Computed values

DFT-HSE06 run on BaFePtP2 (F222) finished: V/N = 20.3 Å^3/atom
DFT-r2SCAN run on AlSiO3 (P-31m), -2% uniaxial strain along [1-100] finished: CBM effective mass = 2.40 m_0